Relaxed structures from a DFT study of an ordered alloy with V on 1 of 16 W sites in W (Im-3m); neutral W15V cell of symmetry Pm-3m, in tension along [100]

They can include metastable forms, forms that only their symmetry keeps from distorting, and reference structures, such as a clean host or a free molecule. Many lattices were held, and may come from another functional.

The crystal with its guest (W15V), relaxed in r2SCAN with the lattice free:
{"group": "Pm-3m", "cell": {"a": 6.312}, "sites": [["V", "1a", 0, 0, 0], ["W", "1b", 0.5, 0.5, 0.5], ["W", "3c", 0, 0.5, 0.5], ["W", "3d", 0, 0, 0.5], ["W", "8g", 0.2487, 0.2487, 0.2487]]}

The crystal with its guest (W15V), relaxed in r2SCAN with its tensile strain held at 1% and its other strains free:
{"group": "P4/mmm", "cell": {"a": 6.296, "c": 6.375}, "sites": [["V", "1a", 0, 0, 0], ["W", "1b", 0, 0, 0.5], ["W", "1c", 0.5, 0.5, 0], ["W", "1d", 0.5, 0.5, 0.5], ["W", "2e", 0, 0.5, 0.5], ["W", "2f", 0, 0.5, 0], ["W", "8r", 0.2487, 0.2487, 0.2487]]}

The crystal with its guest (W15V), relaxed in r2SCAN with its tensile strain held at 2.5% and its other strains free:
{"group": "P4/mmm", "cell": {"a": 6.272, "c": 6.47}, "sites": [["V", "1a", 0, 0, 0], ["W", "1b", 0, 0, 0.5], ["W", "1c", 0.5, 0.5, 0], ["W", "1d", 0.5, 0.5, 0.5], ["W", "2e", 0, 0.5, 0.5], ["W", "2f", 0, 0.5, 0], ["W", "8r", 0.2488, 0.2488, 0.2487]]}

The crystal with its guest (W15V), relaxed in r2SCAN with its tensile strain held at 5% and its other strains free:
{"group": "P4/mmm", "cell": {"a": 6.23, "c": 6.628}, "sites": [["V", "1a", 0, 0, 0], ["W", "1b", 0, 0, 0.5], ["W", "1c", 0.5, 0.5, 0], ["W", "1d", 0.5, 0.5, 0.5], ["W", "2e", 0, 0.5, 0.5], ["W", "2f", 0, 0.5, 0], ["W", "8r", 0.2488, 0.2488, 0.2488]]}

The crystal with its guest (W15V), relaxed in r2SCAN with its tensile strain held at 7.5% and its other strains free:
{"group": "P4/mmm", "cell": {"a": 6.188, "c": 6.786}, "sites": [["V", "1a", 0, 0, 0], ["W", "1b", 0, 0, 0.5], ["W", "1c", 0.5, 0.5, 0], ["W", "1d", 0.5, 0.5, 0.5], ["W", "2e", 0, 0.5, 0.5], ["W", "2f", 0, 0.5, 0], ["W", "8r", 0.2488, 0.2488, 0.2487]]}

The crystal with its guest (W15V), relaxed in r2SCAN with its tensile strain held at 10% and its other strains free:
{"group": "P4/mmm", "cell": {"a": 6.143, "c": 6.943}, "sites": [["V", "1a", 0, 0, 0], ["W", "1b", 0, 0, 0.5], ["W", "1c", 0.5, 0.5, 0], ["W", "1d", 0.5, 0.5, 0.5], ["W", "2e", 0, 0.5, 0.5], ["W", "2f", 0, 0.5, 0], ["W", "8r", 0.2489, 0.2489, 0.2485]]}

The crystal with its guest (W15V), relaxed in r2SCAN with its tensile strain held at 12.5% and its other strains free:
{"group": "P4/mmm", "cell": {"a": 6.091, "c": 7.101}, "sites": [["V", "1a", 0, 0, 0], ["W", "1b", 0, 0, 0.5], ["W", "1c", 0.5, 0.5, 0], ["W", "1d", 0.5, 0.5, 0.5], ["W", "2e", 0, 0.5, 0.5], ["W", "2f", 0, 0.5, 0], ["W", "8r", 0.2488, 0.2488, 0.248]]}

The crystal with its guest (W15V), relaxed in r2SCAN with its tensile strain held at 15% and its other strains free:
{"group": "P4/mmm", "cell": {"a": 6.039, "c": 7.259}, "sites": [["V", "1a", 0, 0, 0], ["W", "1b", 0, 0, 0.5], ["W", "1c", 0.5, 0.5, 0], ["W", "1d", 0.5, 0.5, 0.5], ["W", "2e", 0, 0.5, 0.5], ["W", "2f", 0, 0.5, 0], ["W", "8r", 0.2488, 0.2488, 0.2467]]}

The crystal with its guest (W15V), relaxed in r2SCAN with its tensile strain held at 20% and its other strains free:
{"group": "P4/mmm", "cell": {"a": 5.927, "c": 7.575}, "sites": [["V", "1a", 0, 0, 0], ["W", "1b", 0, 0, 0.5], ["W", "1c", 0.5, 0.5, 0], ["W", "1d", 0.5, 0.5, 0.5], ["W", "2e", 0, 0.5, 0.5], ["W", "2f", 0, 0.5, 0], ["W", "8r", 0.2488, 0.2488, 0.2428]]}

The crystal with its guest (W15V), relaxed in r2SCAN with its tensile strain held at 18.75% and its other strains free:
{"group": "P4/mmm", "cell": {"a": 5.957, "c": 7.496}, "sites": [["V", "1a", 0, 0, 0], ["W", "1b", 0, 0, 0.5], ["W", "1c", 0.5, 0.5, 0], ["W", "1d", 0.5, 0.5, 0.5], ["W", "2e", 0, 0.5, 0.5], ["W", "2f", 0, 0.5, 0], ["W", "8r", 0.2488, 0.2488, 0.2436]]}

The crystal with its guest (W15V), relaxed in r2SCAN with its tensile strain held at 17.5% and its other strains free:
{"group": "P4/mmm", "cell": {"a": 5.985, "c": 7.417}, "sites": [["V", "1a", 0, 0, 0], ["W", "1b", 0, 0, 0.5], ["W", "1c", 0.5, 0.5, 0], ["W", "1d", 0.5, 0.5, 0.5], ["W", "2e", 0, 0.5, 0.5], ["W", "2f", 0, 0.5, 0], ["W", "8r", 0.2488, 0.2488, 0.2449]]}

The crystal with its guest (W15V), relaxed in PBEsol with the lattice free:
{"group": "Pm-3m", "cell": {"a": 6.285}, "sites": [["V", "1a", 0, 0, 0], ["W", "1b", 0.5, 0.5, 0.5], ["W", "3c", 0, 0.5, 0.5], ["W", "3d", 0, 0, 0.5], ["W", "8g", 0.2485, 0.2485, 0.2485]]}

The crystal with its guest (W15V), relaxed in PBEsol with its tensile strain held at 1% and its other strains free:
{"group": "P4/mmm", "cell": {"a": 6.267, "c": 6.348}, "sites": [["V", "1a", 0, 0, 0], ["W", "1b", 0, 0, 0.5], ["W", "1c", 0.5, 0.5, 0], ["W", "1d", 0.5, 0.5, 0.5], ["W", "2e", 0, 0.5, 0.5], ["W", "2f", 0, 0.5, 0], ["W", "8r", 0.2486, 0.2486, 0.2485]]}

The crystal with its guest (W15V), relaxed in PBEsol with its tensile strain held at 2.5% and its other strains free:
{"group": "P4/mmm", "cell": {"a": 6.242, "c": 6.442}, "sites": [["V", "1a", 0, 0, 0], ["W", "1b", 0, 0, 0.5], ["W", "1c", 0.5, 0.5, 0], ["W", "1d", 0.5, 0.5, 0.5], ["W", "2e", 0, 0.5, 0.5], ["W", "2f", 0, 0.5, 0], ["W", "8r", 0.2486, 0.2486, 0.2485]]}

The crystal with its guest (W15V), relaxed in PBEsol with its tensile strain held at 5% and its other strains free:
{"group": "P4/mmm", "cell": {"a": 6.201, "c": 6.599}, "sites": [["V", "1a", 0, 0, 0], ["W", "1b", 0, 0, 0.5], ["W", "1c", 0.5, 0.5, 0], ["W", "1d", 0.5, 0.5, 0.5], ["W", "2e", 0, 0.5, 0.5], ["W", "2f", 0, 0.5, 0], ["W", "8r", 0.2487, 0.2487, 0.2485]]}

The crystal with its guest (W15V), relaxed in PBEsol with its tensile strain held at 7.5% and its other strains free:
{"group": "P4/mmm", "cell": {"a": 6.157, "c": 6.756}, "sites": [["V", "1a", 0, 0, 0], ["W", "1b", 0, 0, 0.5], ["W", "1c", 0.5, 0.5, 0], ["W", "1d", 0.5, 0.5, 0.5], ["W", "2e", 0, 0.5, 0.5], ["W", "2f", 0, 0.5, 0], ["W", "8r", 0.2487, 0.2487, 0.2484]]}

The crystal with its guest (W15V), relaxed in PBEsol with its tensile strain held at 10% and its other strains free:
{"group": "P4/mmm", "cell": {"a": 6.11, "c": 6.914}, "sites": [["V", "1a", 0, 0, 0], ["W", "1b", 0, 0, 0.5], ["W", "1c", 0.5, 0.5, 0], ["W", "1d", 0.5, 0.5, 0.5], ["W", "2e", 0, 0.5, 0.5], ["W", "2f", 0, 0.5, 0], ["W", "8r", 0.2487, 0.2487, 0.248]]}

The crystal with its guest (W15V), relaxed in PBEsol with its tensile strain held at 12.5% and its other strains free:
{"group": "P4/mmm", "cell": {"a": 6.059, "c": 7.071}, "sites": [["V", "1a", 0, 0, 0], ["W", "1b", 0, 0, 0.5], ["W", "1c", 0.5, 0.5, 0], ["W", "1d", 0.5, 0.5, 0.5], ["W", "2e", 0, 0.5, 0.5], ["W", "2f", 0, 0.5, 0], ["W", "8r", 0.2486, 0.2486, 0.2473]]}

The crystal with its guest (W15V), relaxed in PBEsol with its tensile strain held at 17.5% and its other strains free:
{"group": "P4/mmm", "cell": {"a": 5.947, "c": 7.385}, "sites": [["V", "1a", 0, 0, 0], ["W", "1b", 0, 0, 0.5], ["W", "1c", 0.5, 0.5, 0], ["W", "1d", 0.5, 0.5, 0.5], ["W", "2e", 0, 0.5, 0.5], ["W", "2f", 0, 0.5, 0], ["W", "8r", 0.2487, 0.2487, 0.2434]]}

The crystal with its guest (W15V), relaxed in PBEsol with its tensile strain held at 20% and its other strains free:
{"group": "P4/mmm", "cell": {"a": 5.884, "c": 7.542}, "sites": [["V", "1a", 0, 0, 0], ["W", "1b", 0, 0, 0.5], ["W", "1c", 0.5, 0.5, 0], ["W", "1d", 0.5, 0.5, 0.5], ["W", "2e", 0, 0.5, 0.5], ["W", "2f", 0, 0.5, 0], ["W", "8r", 0.2487, 0.2487, 0.2428]]}

The crystal with its guest (W15V), relaxed in PBEsol with its tensile strain held at 15% and its other strains free:
{"group": "P4/mmm", "cell": {"a": 6.002, "c": 7.228}, "sites": [["V", "1a", 0, 0, 0], ["W", "1b", 0, 0, 0.5], ["W", "1c", 0.5, 0.5, 0], ["W", "1d", 0.5, 0.5, 0.5], ["W", "2e", 0, 0.5, 0.5], ["W", "2f", 0, 0.5, 0], ["W", "8r", 0.2487, 0.2487, 0.2452]]}

The crystal with its guest (W15V), relaxed in RPBE with the lattice free:
{"group": "Pm-3m", "cell": {"a": 6.371}, "sites": [["V", "1a", 0, 0, 0], ["W", "1b", 0.5, 0.5, 0.5], ["W", "3c", 0, 0.5, 0.5], ["W", "3d", 0, 0, 0.5], ["W", "8g", 0.2487, 0.2487, 0.2487]]}

The crystal with its guest (W15V), relaxed in RPBE with its tensile strain held at 1% and its other strains free:
{"group": "P4/mmm", "cell": {"a": 6.354, "c": 6.434}, "sites": [["V", "1a", 0, 0, 0], ["W", "1b", 0, 0, 0.5], ["W", "1c", 0.5, 0.5, 0], ["W", "1d", 0.5, 0.5, 0.5], ["W", "2e", 0, 0.5, 0.5], ["W", "2f", 0, 0.5, 0], ["W", "8r", 0.2487, 0.2487, 0.2487]]}

The crystal with its guest (W15V), relaxed in RPBE with its tensile strain held at 2.5% and its other strains free:
{"group": "P4/mmm", "cell": {"a": 6.328, "c": 6.53}, "sites": [["V", "1a", 0, 0, 0], ["W", "1b", 0, 0, 0.5], ["W", "1c", 0.5, 0.5, 0], ["W", "1d", 0.5, 0.5, 0.5], ["W", "2e", 0, 0.5, 0.5], ["W", "2f", 0, 0.5, 0], ["W", "8r", 0.2488, 0.2488, 0.2487]]}

The crystal with its guest (W15V), relaxed in RPBE with its tensile strain held at 5% and its other strains free:
{"group": "P4/mmm", "cell": {"a": 6.285, "c": 6.689}, "sites": [["V", "1a", 0, 0, 0], ["W", "1b", 0, 0, 0.5], ["W", "1c", 0.5, 0.5, 0], ["W", "1d", 0.5, 0.5, 0.5], ["W", "2e", 0, 0.5, 0.5], ["W", "2f", 0, 0.5, 0], ["W", "8r", 0.2488, 0.2488, 0.2488]]}

The crystal with its guest (W15V), relaxed in RPBE with its tensile strain held at 7.5% and its other strains free:
{"group": "P4/mmm", "cell": {"a": 6.241, "c": 6.848}, "sites": [["V", "1a", 0, 0, 0], ["W", "1b", 0, 0, 0.5], ["W", "1c", 0.5, 0.5, 0], ["W", "1d", 0.5, 0.5, 0.5], ["W", "2e", 0, 0.5, 0.5], ["W", "2f", 0, 0.5, 0], ["W", "8r", 0.2489, 0.2489, 0.2487]]}

The crystal with its guest (W15V), relaxed in RPBE with its tensile strain held at 10% and its other strains free:
{"group": "P4/mmm", "cell": {"a": 6.195, "c": 7.008}, "sites": [["V", "1a", 0, 0, 0], ["W", "1b", 0, 0, 0.5], ["W", "1c", 0.5, 0.5, 0], ["W", "1d", 0.5, 0.5, 0.5], ["W", "2e", 0, 0.5, 0.5], ["W", "2f", 0, 0.5, 0], ["W", "8r", 0.2489, 0.2489, 0.2485]]}

The crystal with its guest (W15V), relaxed in RPBE with its tensile strain held at 12.5% and its other strains free:
{"group": "P4/mmm", "cell": {"a": 6.144, "c": 7.167}, "sites": [["V", "1a", 0, 0, 0], ["W", "1b", 0, 0, 0.5], ["W", "1c", 0.5, 0.5, 0], ["W", "1d", 0.5, 0.5, 0.5], ["W", "2e", 0, 0.5, 0.5], ["W", "2f", 0, 0.5, 0], ["W", "8r", 0.2488, 0.2488, 0.2479]]}

The crystal with its guest (W15V), relaxed in RPBE with its tensile strain held at 17.5% and its other strains free:
{"group": "P4/mmm", "cell": {"a": 6.032, "c": 7.485}, "sites": [["V", "1a", 0, 0, 0], ["W", "1b", 0, 0, 0.5], ["W", "1c", 0.5, 0.5, 0], ["W", "1d", 0.5, 0.5, 0.5], ["W", "2e", 0, 0.5, 0.5], ["W", "2f", 0, 0.5, 0], ["W", "8r", 0.2488, 0.2488, 0.2443]]}

The crystal with its guest (W15V), relaxed in RPBE with its tensile strain held at 20% and its other strains free:
{"group": "P4/mmm", "cell": {"a": 5.969, "c": 7.645}, "sites": [["V", "1a", 0, 0, 0], ["W", "1b", 0, 0, 0.5], ["W", "1c", 0.5, 0.5, 0], ["W", "1d", 0.5, 0.5, 0.5], ["W", "2e", 0, 0.5, 0.5], ["W", "2f", 0, 0.5, 0], ["W", "8r", 0.2489, 0.2489, 0.244]]}

The crystal with its guest (W15V), relaxed in RPBE with its tensile strain held at 15% and its other strains free:
{"group": "P4/mmm", "cell": {"a": 6.087, "c": 7.326}, "sites": [["V", "1a", 0, 0, 0], ["W", "1b", 0, 0, 0.5], ["W", "1c", 0.5, 0.5, 0], ["W", "1d", 0.5, 0.5, 0.5], ["W", "2e", 0, 0.5, 0.5], ["W", "2f", 0, 0.5, 0], ["W", "8r", 0.2488, 0.2488, 0.246]]}
